Computed values

Calculations on ZnMnSeTe (R-3m) (with the lattice vectors of CdMnSeTe) with LDA yield a density of states within about 0.2 eV of the Fermi level of 0.482 states/eV per atom, a spin polarisation near the Fermi level of -1.71 % and a largest spin moment on one atom of 3.877 μB.
Calculations on a sheet of PtS2 (platinum disulfide) (with the lattice vectors of PtSe2) with HSE06 yield an electron affinity of 4.72 eV.
With PBE, we obtain for HfSe2O6 (P2_1/c) a bulk modulus of 28 GPa.
With PBEsol, we obtain for Bi3Se4Br (C2/m) a lattice constant a of 20.44 Å, a lattice constant b of 4.057 Å, a lattice constant c of 11.96 Å, a density of 7.571 g/cm³, a mean distance to the nearest neighbour of 2.813 Å and a β of the conventional cell of 115.2 °.